Simulation summary

monoclinic hafnium dioxide, Ba–Nb complex (Ba_Hf–Nb_Hf), charge -2, spin 1/2, about C1 symmetry, nucleus: Ba with 7 O at 2.37 to 2.59 Å, part of the defect, 3.34 Å from the atom with the most spin
functional: r2SCAN on HSE06 geometries
remark: the sign means little, as η is near 1
Ba-137 NQCC: -87.9 MHz